First-principles data

formula & space group & case & method & ionisation energy [eV] \\
\hline
ZnSiN$_{2}$(11$\bar{2}$0) & R3m, no. 160 & d$_{slab}$ = 4.6 Å & PBE & 5.54 \\